Simulation summary

- amorphous InGaZnO₄ with a low mass density of 5.53 g cm⁻³, Ga atom (bonded to 4 O; 3.50 Å from the defect) at interstitial H (charge -1; as a hydroxyl; nearest metals Ga at 2.4 Å, Zn at 2.5 Å, Zn at 2.5 Å, Zn at 2.9 Å and Ga at 3.1 Å): DFT (r2SCAN) (remark: such values missed their lab check; a learned potential made the glass; it may ionize in a larger cell; metals trap two of the electrons, and in HSE06 such forms are almost never as stable as charge +1; includes a lasting rearrangement of the glass) quadrupole coupling C_Q of ⁷¹Ga 15.9 MHz, field-gradient asymmetry η 0.76
- am-Ga₂O₃, Ga atom (bonded to 5 O; 3.94 Å from the defect) at an O vacancy (charge 0; the missing O was bonded to 3 Ga; nearest metals Ga at 1.3 Å, Ga at 1.7 Å, Ga at 2.4 Å, Ga at 3.3 Å and Ga at 3.7 Å): DFT (r2SCAN) (remark: such values missed their lab check; a learned potential made the glass) quadrupole coupling C_Q of ⁷¹Ga -7.7 MHz, field-gradient asymmetry η 0.59